RPBE predicts that a germanium dangling bond back-bonded to three germanium atoms near the interface of GeO2 with Ge(001) (0.9 Å into the Ge from interface 1, total charge 0, reaction: Ge-H + NH3 → Ge-NH2 + H2) (remark: one path at one site in one model; a route with other bond changes is lower; an end point may not be fully relaxed; not checked against measurements) has an E_TS − [E(neutral passivated site) + E(NH3, gas)] of 3.03 eV.